First-principles data

Compound & Symmetry & System & Method & Remark & Result \\
\hline
O vacancy with 2 N in place of 2 O beside it near the interface of amorphous HfO2 on monolayer WS2 & - & 1.1 Å into the amorphous HfO2 from interface 1 & TASK & one site in one model; involves a charge at which two N have bonded as N2 or its anion; the defect moves or rebonds away from this site; includes a wider rearrangement of the stack; the same calculation in HSE06 missed its lab check & thermodynamic charge transition level ε(+6/+5) relative to the valence band maximum of monolayer WS$_{2}$ 1.25 eV; thermodynamic charge transition level ε(+5/0) relative to the valence band maximum of monolayer WS$_{2}$ 1.19 eV \\
layered hexagonal (held flat) AlN with Li on 8.33% of the cation sites and Si on 16.7% of the cation sites & - & stress-free, one quasi-random Al36Si8Li4N48 cell & DFT (PBEsol) & not checked against measurements & E − E$_{wz}$ 216.8 meV per formula unit \\
Cu & Fm$\bar{3}$m & solute Pb on the (111) surface, unreconstructed, with the B step (close-packed, with a triangular microfacet), on the vicinal (332) surface with terraces 11.7 Å wide, one Pb per 7.6 Å of step, with Pb attached to the step as an adatom & DFT (PBEsol) & converged only to about 0.04 eV & change in work function (Φ − Φ$_{clean}$) -0.16 eV \\
zinc-blende-structure ZnS(110), clean & - & etch step XeF2(g) → F (on 1 Zn) + XeF (on 1 S) (XeF2 breaking its Xe-F bond), 1.22 nm² cell & r2SCAN+rVV10 & - & net Bader charge on the reacting Zn atom at the saddle point 1.08 e; net Bader charge on the reacting Xe atom at the saddle point 0.95 e; net Bader charge on the reacting F atom at the saddle point -0.71 e \\
Hf(MeCp)2Me(OMe) adsorbed on bare β-Mo2N(001) & - & coverage 0.69 per nm², intact & vdW-DF2 & the same calculation in r2SCAN+rVV10 missed its lab check; partly dissociated, with a bond stretched by over 18%; the surface is metastable, as it has a lower form & adsorption energy E$_{ads}$ (negative = exothermic) -0.82 eV \\
a Ga vacancy with added H near the interface of Al2SiO5 on GaN(0001) & - & 3.5 Å into the GaN from interface 1, the Ga face, (0001), of GaN against Al2SiO5 & HSE06 hybrid DFT & one site in one model; the defect moves or rebonds away from this site & net spin magnetic moment in charge state +4 0.00 μB; distance from the H atom to its nearest bonded neighbor, N, in the +4 charge state 1.011 Å; q$_{IAO}$(H), charge state +4 0.29 e \\
amorphous In-Ga-O with In:Ga = 1:5 & - & O atom (bonded to 1 In and 2 Ga at 1.83 to 2.43 Å), defect-free, quenched sample 6 & HSE06 on r2SCAN geometries & such values missed their lab check; a learned potential made the glass & ¹⁷O C_Q 4.65 MHz \\
ordered Hf$_{0.5}$Zr$_{0.5}$O$_{2}$ & Pc & Al$_{Hf}$-Y$_{Hf}$ complex, polar orthorhombic phase, Hf and Zr in alternate (001) planes, charge -1, spin 1/2, about C1 symmetry, nucleus: O with 1 Zr at 2.06 Å, 1 Hf at 2.10 Å and 1 Y at 2.14 Å, 2.92 Å from the atom with the most spin & DD-PBE0 on HSE06 geometries & this charge is never the stable one & isotropic part of the ¹⁷O hyperfine tensor -3.84 MHz; axial component of the ¹⁷O hyperfine tensor, (A∥ − A$_{iso}$)/2 -3.70 MHz; ¹⁷O quadrupolar coupling constant C$_{Q}$ 1.44 MHz; integrated spin magnetization in the atom's Voronoi volume 0.020 electrons \\
zinc-blende InP & F-43m & Cr on In's site, neutral, 3 unpaired electrons, 1e20 defects/cm³, 300 K, relaxation-time approximation & r2SCAN + T-matrix and Boltzmann transport & this method missed its lab check; leaves out scattering by the defect's spin or reorientation; rough, as its electronic state depends on the k-points & phonon frequency f_50 at 50% of the accumulated κ$_{ph}$ 1.8 THz; MFP below which phonons contribute 50% of the lattice thermal conductivity 58 nm \\
a 5-atom Ru cluster on α-cristobalite SiO2(101) with 2.4 OSiMe3 and 2.4 OH per nm² & - & lowest form found, unreacted with the surface & r2SCAN+rVV10 & this method missed its lab check; may include a change of the surface itself; an atom lies within the surface; rests on an intact structure that is metastable against reacting with the surface & average adatom–adatom binding energy per atom of the cluster, isolated-adatom reference (positive = attractive) 2.44 eV; detachment energy of one atom to an isolated adatom 3.32 eV; E$_{form}$ per atom (vs. bulk metal) 3.31 eV; average binding energy per atom of the supported cluster, free-atom reference (positive = bound) 3.36 eV; E$_{frag}$ (3 + 2 atoms, fragments adsorbed) 4.32 eV \\
rhombohedral BaTiO$_{3}$ & R3m & Ta$_{Ti}$ & r2SCAN with HSE06 band edges + a polaron self-interaction correction & spin-orbit coupling matters here, and is left out; less sure for a partly filled d or f shell; the host's gap is unsure; this method missed its lab check & (1+/0) donor level above the valence band 3.53 eV; (1+/0) donor level below the conduction band 0.43 eV \\
amorphous In-Zn-O with In:Zn = 5:1 & - & O atom (neighbours In at 2.16 Å (which has 5 O), In at 2.21 Å (6 O), In at 2.27 Å (6 O), In at 2.29 Å (6 O)), defect-free, quenched sample 4 & r2SCAN ΔSCF & not checked against measurements; a learned potential made the glass & O 1s BE shift vs. mean O BE of the defect-free film 0.04 eV \\
bulk diffusion of Re in fcc Rh & - & - & DFT (PBEsol) & the same calculation in r2SCAN missed its lab check; not relaxed in its magnetic state & E(Re_Rh + V_Rh pair) − E(most stable Re state there) 1.99 eV \\
hydroxylated monoclinic ZrO2(-111), with 4.5 bridging OH per nm² & - & F atom (bonded to Si; accepting an H bond from O) of intact adsorbed SiF4, coverage 0.75 per nm² & r2SCAN ΔSCF on r2SCAN+rVV10 geometries & its lab check passed, but had no case like this; a bond of the surface opens & F 1s binding energy (referenced to the vacuum level of the adsorbate-free surface, calibrated to one measured line) 690.06 eV \\
(Ca,Nb)-codoped HfO$_{2}$ in the non-polar Pbcn phase, with Ca on 3.12% and Nb on 6.25% of cation sites & - & stress-free, one quasi-random Hf29Nb2CaO64 cell & DFT (PBEsol) & not checked against measurements & ΔE relative to the polar Pca2_1 phase 60.1 meV per formula unit \\
TiSi$_{2}$ & Cmcm & vacancy-assisted Pd migration, on Ti's site, paired with a vacancy of Ti, axes a < c < b, rich limits set by the pure elements or spontaneous vacancies, ignoring other compounds & optB86b-vdW on r2SCAN geometries & the same calculation in r2SCAN missed its lab check; diffusion in real samples may be far faster & activation energy for diffusion including vacancy formation in the titanium-rich limit 6.54 eV; activation energy for diffusion including vacancy formation in the silicon-rich limit 4.84 eV \\
O vacancy with added H near the amorphous SiO$_{2}$/amorphous InGaZnO$_{4}$ interface & - & 3.1 Å into the amorphous InGaZnO4 from interface 2 & r2SCAN meta-GGA & one site in one model; not checked against measurements & binding energy of H relative to a free H atom (positive if bound), charge state +1 before and after binding 3.11 eV; hydrogen binding energy (positive when bound, relative to the free atom) for E$_{F}$ at the bottom of the conduction band of amorphous InGaZnO$_{4}$ 3.02 eV \\
pristine (101) facet of anatase TiO$_{2}$ & - & N atom (bonded to 2 C and Si, and to Ti of the surface; one of 2 alike) of intact adsorbed SiH(NMe2)3, coverage 0.86 per nm² & r2SCAN ΔSCF on r2SCAN+rVV10 geometries & its lab check passed, but had no case like this; at best metastable, as a reacted form is lower & N 1s binding energy (referenced to the vacuum level of the adsorbate-free surface, calibrated to one measured line) 404.60 eV \\
Si(111), with one OH on each top Si atom & - & band of the torsion of OH bonded to Si (2 modes per cell) at the reacting site before the step O-H* + SiMe3(NMe2) → O-SiMe3* + HNMe2, 1.2 nm² cell & DFT (PBEsol) & an idealized termination; less sure, as it couples to atoms that were held & intensity-weighted band center in the harmonic approximation 321 cm⁻¹ \\
GaN & - & Ge$_{Ga}$-P$_{N}$ complex, charge +1, Cs symmetry, atom: the defect's P, with 1 Ge and 3 Ga as neighbours & r2SCAN meta-GGA & - & Einstein wavenumber ν̃_E in the stiffest direction with the remaining atoms held fixed 457 cm⁻¹; Einstein-oscillator wavenumber ν̃_E for one atom vibrating along its second-stiffest axis in an otherwise rigid lattice 437 cm⁻¹; lowest principal Einstein frequency of the atom with the rest of the lattice held fixed 429 cm⁻¹ \\
hydroxylated monoclinic HfO2(-111), with 2.3 terminal OH and 2.3 bridging OH per nm² & - & band of the O-H stretch of hydrogen-bonded OH bonded to two Hf (the highest in wavenumber of 3 such; one mode per cell) at the reacting site after the step O-H* + TaCl5 → O-TaCl4* + HCl, 1.3 nm² cell & rev-vdW-DF2 & not checked against measurements; the product may have lower forms & absolute IR intensity A per cell (E-field perpendicular to the surface) 250 km/mol \\
sinoite (Si$_{2}$N$_{2}$O) & - & O$_{N}$, net spin 0 μB at charge -1 and 1 μB at charge -2, in a metastable form at charge -1 & HSE06 hybrid DFT & one charge is never the lowest (negative U) & (1-/2-) double acceptor level above the valence band 5.92 eV; (1-/2-) double acceptor level below the conduction band 0.67 eV \\
O-decorated regular Ge-Ge bond near the Ge(001)/nitrided GeO$_{2}$ interface & - & 1.1 Å into the Ge from interface 2 & HISS & one site in one model; the defect moves or rebonds away from this site; not checked against measurements & defect passivation energy with chemical potentials set by O$_{2}$ molecules (Fermi energy at Ge midgap, negative if exothermic) -2.29 eV; reaction energy of passivation by H$_{2}$O with H$_{2}$ released (negative if exothermic), E$_{F}$ at mid-gap of Ge 0.47 eV \\
rutile GeO$_{2}$ & - & As$_{Ge}$, charge 0, spin 1/2, about D2h symmetry, nucleus: Ge with 6 O at 1.86 to 1.91 Å, 3.45 Å from the atom with the most spin, mean of 4 alike & HSE06 hybrid DFT & this charge is never the stable one; the isotropic part lacks core polarization & smallest-magnitude principal value of the ⁷³Ge hyperfine tensor -16.4 MHz; intermediate-magnitude principal value of the ⁷³Ge hyperfine tensor -16.4 MHz; principal component of A(⁷³Ge) with the largest absolute value -17.2 MHz \\
a-InGaZnO (In:Ga:Zn = 2:1:1) & - & Zn atom (bonded to 4 O; 2.62 Å from the defect) at interstitial H (charge -1; as a hydroxyl; nearest metals Zn at 2.6 Å, In at 2.7 Å, In at 3.0 Å, In at 3.1 Å and In at 3.1 Å) & HSE06 on r2SCAN geometries & such values missed their lab check; a learned potential made the glass; metals trap two of the electrons, and in HSE06 such forms are almost never as stable as charge +1; includes a lasting rearrangement of the glass & nuclear quadrupole coupling constant C_Q of ⁶⁷Zn 18.5 MHz \\
rutile SnO$_{2}$ & - & In$_{Sn}$-N$_{O}$ complex, charge +4, C1 symmetry, local vibrational mode: the 2nd highest of 4, mainly a stretch of O-N & r2SCAN meta-GGA & its lab check passed, but had no case like this & isotopic shift in harmonic frequency on replacing the defect's ¹⁴N with ¹⁵N -25.2 cm⁻¹; Δω$_{harm}$ (¹⁶O → ¹⁸O at an O site 1.28 Å from the defect N) -18.9 cm⁻¹ \\
amorphous In-Zn-O with In:Zn = 1:1 & - & O atom (bonded to 4 In; 3.99 Å from the defect) at interstitial H (charge -1; as a hydroxyl; nearest metals Zn at 2.5 Å, Zn at 2.5 Å, In at 2.6 Å, In at 2.9 Å and In at 3.1 Å) & HSE06 on r2SCAN geometries & such values missed their lab check; a learned potential made the glass; it may ionize in a larger cell; metals trap two of the electrons, and in HSE06 such forms are almost never as stable as charge +1; includes a lasting rearrangement of the glass; the sign means little, as η is near 1 & ¹⁷O C_Q -3.35 MHz \\
the aqueous equilibrium [Co(C2O4)(H2O)4]⁺ ⇌ [Co(C2O4)(OH)(H2O)3] + H⁺ & - & ligand, in any protonation state: oxalate & ωB97M-V/SMD//B3LYP-D4 with 12 explicit outer waters & this method missed its lab check; the method's mean absolute error on like measurements is 1.6 log units & acid dissociation constant (pKa) at 25 °C 5.3; standard reaction free energy ΔG° at 25 °C 30.2 kJ mol⁻¹ \\
α-Al$_{2}$O$_{3}$(0001) (hydroxylated, 15.3 μ-OH/nm²) & - & ordered monolayer of the silanetriol C6H7F9O3Si (O-H* + R-Si(OH)3 → O-Si(OH)2R* + H2O, R = 1H,1H,2H,2H-perfluorohexyl), 2.56 molecules per nm², 1 per cell & optB88-vdW on rev-vdW-DF2 geometries & not checked against measurements; the silanes aren't cross-linked & grafting energy per molecule from the vapour onto the ungrafted surface (favourable when negative) -1.08 eV \\
(0001)-oriented wurtzite Al$_{0.67}$Sc$_{0.33}$N between shorted (110)-oriented molybdenum electrodes & - & 8 cation planes thick, ordered alloy with zigzag chains of the rarer cation, bcc Mo strained to fit the film, abrupt single-domain model, with 1 N removed and 1 O added for each outermost cation at its top interface, polarized away from the top interface & PBEsol on r2SCAN+rVV10 geometries & the same calculation in HSE06 missed its lab check & Φ$_{n}$ (P pointing away from the interface) 0.77 eV; electron barrier Φ$_{e}$ at the interface with positive bound polarization charge 1.20 eV; p-type SBH (polarization away from the interface) 2.15 eV; Schottky barrier for holes Φ$_{Bp}$ (P toward the contact) 1.72 eV \\
adsorbate-free wurtzite ZnO(10$\bar{1}$0) & - & etch step (*Br)2(*O)2(*OH)Zn → the surface without it + ZnBr2(g) (ZnBr2 leaving; once the site has reacted with 2 HBr), 1.34 nm² cell & r2SCAN+rVV10 & - & zero-point correction to the reaction energy to the separated products -0.02 eV \\
substitutional C_Si at the coincidence-site interface of C54-structure TiSi$_{2}$(001) with bcc-Ta(110) & - & substituting on the most open Si site, one solute atom per 1.18 nm², matched at 6:15 surface cells, rotated by 10.7°, Ta strained by 1.6% and 0.2%, with a the shortest axis and c the longest & r2SCAN meta-GGA & not checked against measurements; an idealized interface, with no sites tried inside the Ta; a lower, rearranged form isn't counted & segregation energy from its most stable form, off the lattice sites beside an empty Si site, in bulk TiSi2 (negative if bound) -1.50 eV \\